First-principles data

compound & symmetry & system & theory & remark & result \\
\hline
TiPdAlAs & Pmn21 & (100) surface, 3.6 Å film & DFT (PBE) & - & DOS within ~0.2 eV of EF 0.739 states/eV per atom \\
VPtSSe3 & Pm & - & PBE+D3(BJ) & doubtful & DOS within ~0.2 eV of EF 0.307 states/eV per atom; DOS spin polarization near EF 54.38 % \\